First-principles data

When CaAl2Si2O7(OH)2·H2O (Cmcm) is measured, the formation enthalpy is -4879.1 kJ/mol for CaAl2Si2O7(OH)2(H2O) (lawsonite, 298.15 K). Within r²SCAN+D3, CaAl2Si2O7(OH)2·H2O (space group Cmcm) is found to have a formation energy of -2.60 eV/atom.
Experiment gives AgCl (Fm-3m) a formation enthalpy of -127.1 kJ/mol, or -0.6587 eV/atom (298 K). Within optB88-vdW, rock salt silver monochloride (space group Fm-3m) is found to have a formation energy of -0.60 eV/atom.
Sr4V2O4(Se2O5)(SeO3)4 (space group Fdd2) was studied in PBE0, where its formation energy equals -1.82 eV/atom.
Fe2MnSi (space group Fm-3m) was studied in GGA-PBEsol, where its formation energy equals -0.38 eV/atom.